Computed values

Task: estimate the r²SCAN+rVV10 result for a Cl atom (bonded to 3 Ti of the surface) of the adsorbed product of the step MoCl5 → MoCl4* + Cl* on uncovered (0001) face of titanium (adsorption density 0.84 nm⁻²) (remark: the product may have lower forms).
Answer: shortest bond length Cl-Ti (to the surface) 2.45 Å, longest bond length Cl-Ti (to the surface) 2.53 Å and height above the adsorbate-free surface's top heavy atom 1.9 Å